{"compound": "tetragonal BeNi2KAs", "space_group": "I4/mmm", "method": "r2SCAN+rVV10", "formation enthalpy [eV/atom]": -0.38}
{"compound": "orthorhombic CN2S2Cl2", "space_group": "Pbca", "method": "r2SCAN+D4", "total magnetic moment per atom [Bohr magnetons per atom]": 0.00}